The (210) surface of Ca6CuSn2N in Fm-3m was studied in r2SCAN, where its surface energy σ equals 0.69 J/m².